Calculations on an O atom (bonded to 3 In and 1 Ga; 3.52 Å from the defect) at interstitial H (charge -1; as H on metal; nearest metals Ga at 1.6 Å, Zn at 2.0 Å, Zn at 2.4 Å, Ga at 3.1 Å and Zn at 3.1 Å) in amorphous InGaZnO4 quenched at 3 K/ps with LAK on r²SCAN geometries (remark: such values missed their lab check; a learned potential made the glass; usually not the lowest form at this charge) yield an oxygen-17 quadrupolar coupling C_Q of 2.93 MHz.